{"compound": "wurtzite SiGe", "method": "r2SCAN", "bulk modulus K [GPa]": 85}
{"compound": "Ag2ZnSnS4", "space_group": "Pmn21", "method": "PBEsol", "bulk modulus K [GPa]": 65}
{"compound": "GaAl3N4", "space_group": "P-43m", "method": "PET-OMat-S (machine-learned potential)", "bulk modulus K [GPa]": 186}
{"compound": "orthorhombic Hf3Ti3AuAl2", "space_group": "Amm2", "method": "MACE-MPA-0 (machine-learned potential)", "bulk modulus K [GPa]": 124}